## In<sub>2</sub>O<sub>3</sub> in the amorphous phase, In atom (bonded to 5 O at 2.10 to 2.22 Å), quenched, defect-free, sample ID 7
r²SCAN results
remark: such values missed their lab check, which had only other elements; a learned potential made the glass
¹¹⁵In quadrupolar coupling constant C_Q: -155 MHz
asymmetry parameter η of the electric field gradient tensor: 0.48